- beryllium–palladium neutral-atom pair in isolation, ΔE = E$_{pair}$ − ΣE_atom, lowest electronic state identified: scalar-relativistic Hartree-Fock (remark: not checked against measurements) interaction energy at a separation of 0.9 Å 50.47 eV, interaction energy at a separation of 1 Å 29.92 eV, interaction energy at a separation of 1.1 Å 17.64 eV, interaction energy at a separation of 1.2 Å 10.26 eV, interaction energy at a separation of 1.3 Å 5.764 eV, interaction energy at a separation of 1.4 Å 2.994 eV
- AlN with 18.8% cation-site Zr doping compensated by 6.25% cation-site vacancies in the layered-hexagonal (h-BN-type) phase, layers held planar, relaxed lattice parameters and positions (zero stress), one Al$_{36}$Zr$_{9}$N$_{48}$ SQS, no configurational averaging: LDA (remark: not checked against measurements) a-axis lattice constant 3.369 Å, c-axis lattice parameter 4.246 Å
- amorphous mixed oxide of indium, gallium and zinc in the atomic proportions 1:2:1, In atom (neighbours O at 2.08, 2.09, 2.15, 2.28 and 2.31 Å; H at 2.03 Å; nearest metal In at 3.05 Å; 2.03 Å from the defect) with the most spin in its sphere at an O vacancy holding two H (charge +1; as H2; the missing O was bonded to 2 In, 1 Ga and 1 Zn; nearest metals Zn at 2.3 Å, In at 2.3 Å, In at 2.5 Å, Ga at 2.5 Å and In at 3.3 Å): r2SCAN (remark: not checked against measurements; a learned potential made the glass; this method's Ga and In couplings were 30 to 70% too small in two measured radicals; the isotropic part lacks core polarization; this form is never the stable one in HSE06) a$_{iso}$(¹¹⁵In) 1402 MHz, ¹¹⁵In hyperfine coupling tensor principal component (smallest in magnitude) 1350 MHz, principal hyperfine parameter A$_{ii}$ of ¹¹⁵In (second largest in magnitude) 1358 MHz, strongest principal hyperfine coupling to the indium-115 nucleus 1499 MHz
- clean Si(001)-(2×1), reaction NH3(g) → NH2* + H* (dissociative adsorption; NH2 goes to the Si atom and H to the Ge atom) at neighbouring atoms of two dimers in one row (bare Si and bare Ge), in-plane supercell area 2.36 nm²: transition-state theory on HSE06-D3(BJ)//r²SCAN+rVV10 (remark: r2SCAN+rVV10 missed its lab check on barriers; a state with two lone dangling bonds may have a lower, spin-polarized form) log10(rate/s⁻¹) per free site from the gas at 1 Torr, 600 °C 4.3, log10(rate/s⁻¹) per free site from the gas at 1 Torr, 800 °C 3.9, log10(rate/s⁻¹) per free site from the gas at 1 Torr, 1000 °C 3.7
- hydroxylated m-HfO$_{2}$($\bar{1}$11) slab with 2.3 singly coordinated and 2.3 bridge-bonded OH groups per nm² of surface, C atom (in C9H17HfN2O3; bonded to H, 2 C and Hf; one of 5 alike) of the adsorbed product of the step O-Hf(C5H5)(NMe2)2* + O3 → O-Hf(C5H5)(NMe2)(NMeCH2-OOOH)* (earlier: HfCp(NMe2)3 binds at O-H and loses NMe2 as HNMe2), coverage 0.76 × 10¹⁴ cm⁻²: HSE06 ΔSCF on r²SCAN+rVV10 geometries (remark: not checked against measurements; the product may have lower forms) C 1s BE shift from gas-phase CpHf(NMe2)3 (reference atom: C bonded to H, 2 C and Hf) -0.22 eV
- an isolated pair of neutral Si and Sr atoms, lowest electronic state found, spin-unrestricted: scalar-relativistic LDA (remark: unlike r2SCAN's) net number of unpaired electrons at 0.7 Å 0.00
- CH$_{3}$NCH$_{2}$ adsorbate on the Al/Sc-terminated Al$_{3}$Sc(111) facet: r²SCAN+rVV10//rev-vdW-DF2 (remark: the same calculation in rev-vdW-DF2 missed its lab check on binding energies) ΔG$_{ads}$ (harmonic approximation, 200 °C, 10 Pa) -0.88 eV, ΔG$_{ads}$ (harmonic approximation, 300 °C, 10 Pa) -0.61 eV, ΔG$_{ads}$ (harmonic approximation, 400 °C, 10 Pa) -0.34 eV
- the aqueous reaction NH3 + SiF(OH)3 → HF + Si(OH)3(NH2), undissociated molecules at 1 mol/L in pure water, no explicit solvent: ωB97M-V/C-PCM//B3LYP-D4 (remark: checked against only a few measurements) reaction free energy at 25 °C 81.8 kJ/mol
- metathesis reaction MoBr$_{4}$ + AlH$_{3}$ → MoHBr$_{3}$ + AlH$_{2}$Br in the gas phase: r²SCAN-D4//ωB97X-D3(BJ) (remark: not checked against measurements) 298 K reaction enthalpy -39.5 kJ/mol
- CH$_{3}$N(CH$_{3}$)CHCH$_{2}$ adsorbate on the Al/Ni-terminated NiAl(110) facet: rev-vdW-DF2 (remark: this method missed its lab check on binding energies) ΔG$_{ads}$ (harmonic approximation, 200 °C, 10 Pa) 0.50 eV, ΔG$_{ads}$ (harmonic approximation, 300 °C, 10 Pa) 0.79 eV, ΔG$_{ads}$ (harmonic approximation, 400 °C, 10 Pa) 1.08 eV
- gas-phase dissociation tBuCl⁺ → CH3CCl(CH2)CH3 + H⁺, parent molecule: tert-butyl chloride: ωB97M-V//ωB97X-D3(BJ) (remark: not checked against measurements; the ion is at best metastable) 0 K dissociation energy 7.44 eV
- Al(acac) adsorbed on Mo(111), acac: acetylacetonate: rev-vdW-DF2 adsorbate net charge from Bader charge analysis -0.66 e, adsorption-induced work function shift Δφ for a surface area of 1.2 nm² per adsorbate -0.32 eV, ω$_{max}$ of the adsorbate (harmonic) 3027 1/cm
- gaseous MoO2I, name: iododioxomolybdenum: B2GP-PLYP-D3(BJ)//ωB97X-D3(BJ) (remark: not checked against measurements; spin-contaminated; probably a little low, as the bonds to iodine come out too short) anion vertical electron detachment energy (VEDE) 2.78 eV
- SiC [P6$_{3}$mc], single Shockley fault with Zhdanov notation (4,2) on (0001), 6H polytype, Zhdanov notation read towards the Si face, free-hole concentration p = 2×10²⁰ cm⁻³: r2SCAN (remark: not checked against measurements) fault energy per unit area 2.1 mJ/m²
- oxygen vacancy (V_O) close to the interface between amorphous SiO$_{2}$ and amorphous InGaZnO$_{4}$, 2.2 Å into the amorphous InGaZnO4 from interface 2, total charge +1, reaction: H in the O vacancy → the vacancy + H on a nearby anion: r2SCAN (remark: one path at one site in one model; not checked against measurements) energy barrier from the initial state to the transition state 1.20 eV
- MoOI$_{2}$* dissociation to MoOI* + I* over the hexagonal MoSi$_{2}$(10$\bar{1}$1) surface with Si termination: harmonic transition-state theory on optB88-vdW//rev-vdW-DF2 (remark: the same calculation in rev-vdW-DF2 missed its lab check on barriers; the surface itself rearranges; the barrier may be too low, as DFT didn't follow the whole path) log10 of the reverse rate constant in s⁻¹ at 300 °C, per site at unit coverages 5.6